At the r²SCAN shifted to the HSE06 gap + spin-orbit coupling level, BiCuTe2 (Pnma) shows a calculated onset energy in excess of the band gap E_g of 0.19 eV, a direct-transition absorption onset at α = 10 × 10⁴ cm⁻¹ of 0.83 eV, a direct absorption coefficient at 589 nm of 57 per μm and an ideal solar conversion efficiency of a 0.5 micron thick PV cell without phonon-assisted absorption of 13.1 %.
At the r²SCAN+U shifted to the HSE06 gap level, RaWF6 (C2/m, No. 12) shows a calculated onset energy in excess of the band gap E_g of 3.49 eV, a direct-transition absorption onset at α = 10 × 10⁴ cm⁻¹ of 6.66 eV, a direct absorption coefficient at 589 nm of 0.00 per μm and an ideal solar conversion efficiency of a 0.5 micron thick PV cell without phonon-assisted absorption of 1.1 %.